Computed values

| compound | symmetry | method | Re-site bond length averaged over the 6 nearest neighbours [Å] |
|---|---|---|---|
| VReSe3Te | Pm | r2SCAN+D3(BJ) | 2.591 |
| ReSnSe4 | C2/m, monoclinic | r2SCAN+rVV10 | 2.554 |
| Pt3ReS8 | C2/m, monoclinic | r2SCAN+rVV10 | 2.398 |
| W3ReS4Te4 | Pm, monoclinic | r2SCAN+D3(BJ) | 2.547 |